Calculated properties

When a Cl atom (bonded to C of the surface) of reacted SiCl4 (split into Cl3Si (on O) and CH3Cl (with CH3 from the slab, with no bond to the surface)) on α-cristobalite SiO2(101) with 4.9 OCH3 per nm² (coverage 0.61 per nm²) is calculated with r2SCAN ΔSCF on r2SCAN+rVV10 geometries (remark: not checked against measurements; other products may be lower), the core-level Cl 2p3/2 binding-energy shift (relative to Cl bonded to Si in gaseous SiCl4) is -2.16 eV, the initial-state part of the Cl 2p3/2 shift (relative to Cl bonded to Si in gaseous SiCl4) is -1.63 eV and the final-state (screening) part of the Cl 2p3/2 shift (relative to Cl bonded to Si in gaseous SiCl4) is -0.53 eV.
We ran PBEsol ΔSCF on r2SCAN+rVV10 geometries on a Cl atom (bonded to W) of intact adsorbed WOCl4 on bare Rh(111) slab (surface coverage 1.01 nm⁻²) (remark: not checked against measurements; partly dissociated, with a bond stretched by over 18%; at best metastable, as a reacted form is lower; a charge-transfer final state, so the main line may lie higher) and found that its core-level Cl 2p3/2 binding-energy shift (relative to Cl bonded to W in gaseous WOCl4, after adding the adsorbate-free surface's work function) is -2.63 eV.
We ran r2SCAN ΔSCF on r2SCAN+rVV10 geometries on a Cl atom (bonded to Ti; Cl-Ti 2.19 Å) of intact adsorbed TiCl4 on monoclinic HfO₂ with a fluorinated (001) face carrying bridging fluorine at an areal density of 7.6 nm⁻² (surface coverage 0.95 nm⁻²) (remark: not checked against measurements; one of several forms of this termination; the surface is metastable, as it has a lower form) and found that its core-level Cl 2p3/2 binding-energy shift (relative to Cl bonded to Ti in gaseous TiCl4) is -1.66 eV, its initial-state part of the Cl 2p3/2 shift (relative to Cl bonded to Ti in gaseous TiCl4) is -0.50 eV and its final-state (screening) part of the Cl 2p3/2 shift (relative to Cl bonded to Ti in gaseous TiCl4) is -1.16 eV.
When a Cl atom (bonded to Zr; one of 2 alike) of intact adsorbed ZrCl4 on bare GaAs(110) surface (surface coverage 0.74 nm⁻²) is calculated with r2SCAN ΔSCF on r2SCAN+rVV10 geometries (remark: not checked against measurements), the core-level Cl 2p3/2 binding-energy shift (relative to Cl bonded to Zr in gaseous ZrCl4) is -2.29 eV, the initial-state part of the Cl 2p3/2 shift (relative to Cl bonded to Zr in gaseous ZrCl4) is -0.61 eV and the final-state (screening) part of the Cl 2p3/2 shift (relative to Cl bonded to Zr in gaseous ZrCl4) is -1.68 eV.
We ran r2SCAN ΔSCF on r2SCAN+rVV10 geometries on a Cl atom (bonded to Hf, and to Al of the surface; accepting an H bond from O; one of 2 alike) of intact adsorbed HfCl4 on hydroxylated α-Al₂O₃(11̄02) (4.1 terminal OH/nm², 4.1 bridging OH/nm²) (surface coverage 0.82 nm⁻²) (remark: not checked against measurements; a bond of the surface opens) and found that its core-level Cl 2p3/2 binding-energy shift (relative to Cl bonded to Hf in gaseous HfCl4) is -2.49 eV, its initial-state part of the Cl 2p3/2 shift (relative to Cl bonded to Hf in gaseous HfCl4) is -1.51 eV and its final-state (screening) part of the Cl 2p3/2 shift (relative to Cl bonded to Hf in gaseous HfCl4) is -0.98 eV.
We ran r2SCAN ΔSCF on r2SCAN+rVV10 geometries on a Cl atom (bonded to Mo, and to Pt of the surface; Cl-Mo 2.37 Å, Cl-surface Pt 2.53 Å) of intact adsorbed MoO2Cl2 on bare Pt(111) (coverage 0.94 per nm²) (remark: not checked against measurements; partly dissociated, with a bond stretched by over 18%) and found that its core-level Cl 2p3/2 binding-energy shift (relative to Cl bonded to Mo in gaseous MoO2Cl2, after adding the adsorbate-free surface's work function) is -2.61 eV, its initial-state part of the Cl 2p3/2 shift (relative to Cl bonded to Mo in gaseous MoO2Cl2, after adding the adsorbate-free surface's work function) is 0.27 eV and its final-state (screening) part of the Cl 2p3/2 shift (relative to Cl bonded to Mo in gaseous MoO2Cl2, after adding the adsorbate-free surface's work function) is -2.88 eV.
When a Cl atom (in Cl3Ti; bonded to Ti) of the adsorbed product of the step O-H* + TiCl4 → O-TiCl3* + HCl on hydroxylated monoclinic ZrO2(-111), with 4.5 bridging OH per nm² (coverage 0.75 per nm²) is calculated with PBEsol ΔSCF on r2SCAN+rVV10 geometries (remark: not checked against measurements; the product may have lower forms), the core-level Cl 2p3/2 binding-energy shift (relative to Cl bonded to Ti in gaseous TiCl4) is -3.23 eV.
We ran r2SCAN ΔSCF on r2SCAN+rVV10 geometries on a Cl atom (in Cl3Si; bonded to Si, and to Cu of the surface) of reacted SiCl4 (split into Cl3Si (on Cu and O) and Cl (on Cu)) on bare Cu₂O(111) surface (surface coverage 0.81 nm⁻²) (remark: not checked against measurements; another termination may be more stable; the surface is metastable, as it has a lower form; includes a rearrangement of the slab; other products may be lower; less sure, as electrons probably drifted into a level that the hole pulls down) and found that its core-level Cl 2p3/2 binding-energy shift (relative to Cl bonded to Si in gaseous SiCl4) is -0.83 eV and its final-state (screening) part of the Cl 2p3/2 shift (relative to Cl bonded to Si in gaseous SiCl4) is -2.01 eV.
When a Cl atom (bonded to Hf, and to Zn of the surface; one of 3 alike) of intact adsorbed HfCl4 on hydroxylated wurtzite ZnO(0001) surface with 5.6 OH per nm² in bridge sites (surface coverage 0.92 nm⁻²) is calculated with PBEsol ΔSCF on r2SCAN+rVV10 geometries (remark: not checked against measurements; the slab has an unscreened polarization field; a bond of the surface opens), the core-level Cl 2p3/2 binding-energy shift (relative to Cl bonded to Hf in gaseous HfCl4) is -3.72 eV.
We ran r2SCAN ΔSCF on r2SCAN+rVV10 geometries on a Cl atom (in Cl3Si; bonded to Si; Cl-Si 2.10 Å) of reacted SiCl4 (split into Cl3Si (on O) and Cl (on In)) on clean bixbyite In₂O₃(111) surface (surface coverage 0.56 nm⁻²) (remark: not checked against measurements; other products may be lower) and found that its core-level Cl 2p3/2 binding-energy shift (relative to Cl bonded to Si in gaseous SiCl4) is -0.89 eV, its initial-state part of the Cl 2p3/2 shift (relative to Cl bonded to Si in gaseous SiCl4) is 0.48 eV and its final-state (screening) part of the Cl 2p3/2 shift (relative to Cl bonded to Si in gaseous SiCl4) is -1.37 eV.
We ran r2SCAN ΔSCF on r2SCAN+rVV10 geometries on a Cl atom (bonded to Si of the surface) of reacted BCl3 (split into BCl2 (on Ge) and Cl (on Si)) on bare Si0.5Ge0.5(100), with buckled dimers (p(2×2)) (coverage 0.82 per nm²) (remark: not checked against measurements; one random arrangement of the alloy; other products may be lower) and found that its core-level Cl 2p3/2 binding-energy shift (relative to Cl bonded to B in gaseous BCl3) is -2.99 eV, its initial-state part of the Cl 2p3/2 shift (relative to Cl bonded to B in gaseous BCl3) is -0.61 eV and its final-state (screening) part of the Cl 2p3/2 shift (relative to Cl bonded to B in gaseous BCl3) is -2.38 eV.